First-principles data

| Crystal | Symmetry | Case | Functional | Remark | Emission linewidth at room temperature for electron capture by the +1 charge state [eV] |
|---|---|---|---|---|---|
| ordered In0.5Al0.5Sb | I-42d | Sb-on-In antisite defect (Sb_In) | r2SCAN+rVV10 with HSE06 band edges | further charges may be stable | 0.18 |